Computed values

GeHfTe (space group P4/nmm), (100) facet, 7.7 Å film
functional: PBEsol
avg. NN distance rNN: 2.773 Å
distance between the top and bottom atomic planes of the slab: 6.234 Å
closest atom–atom distance: 2.657 Å

AuInScZn (space group F4̄3m), (110) facet, 7.0 Å film
functional: r²SCAN
avg. NN distance rNN: 2.807 Å
distance between the top and bottom atomic planes of the slab: 5.457 Å
closest atom–atom distance: 2.782 Å

Ag₂Al₄Cu (space group Imm2), (010) facet, 5.8 Å film
functional: r²SCAN
remark: doubtful: the cell's symmetry or starting geometry may have kept it from a lower structure
avg. NN distance rNN: 2.654 Å
distance between the top and bottom atomic planes of the slab: 4.255 Å
closest atom–atom distance: 2.511 Å

BiKPb (space group P6₃mc), (112̄0) facet, 9.3 Å film
functional: r²SCAN
avg. NN distance rNN: 3.183 Å
distance between the top and bottom atomic planes of the slab: 8.413 Å
closest atom–atom distance: 3.016 Å

AsSe₂ (space group C2/m), nanosheet, 1 layer
functional: HSE06+D3
avg. NN distance rNN: 2.355 Å
geometric thickness (center to center of the outermost atoms): 3.053 Å
a: 3.844 Å
lattice parameter b: 14.99 Å

Hf₂N₄NbZr (space group I4̄m2), (100) facet, 11.2 Å film
functional: r²SCAN
avg. NN distance rNN: 2.197 Å
distance between the top and bottom atomic planes of the slab: 9.386 Å
closest atom–atom distance: 2.113 Å

Cu₃In₂Pd₄ (space group C2/m), (010) facet, 6.0 Å film
functional: r²SCAN
avg. NN distance rNN: 2.626 Å
distance between the top and bottom atomic planes of the slab: 4.456 Å
closest atom–atom distance: 2.481 Å

HfNiSc, (001) surface slab, about 8 Å thick (on the ordered crystal's own axes), with Ti for the outermost Sc
functional: PBEsol
avg. NN distance rNN: 2.429 Å
geometric thickness (center to center of the outermost atoms): 5.833 Å
nearest-neighbor distance between a substituted site and the rest of the film: 2.353 Å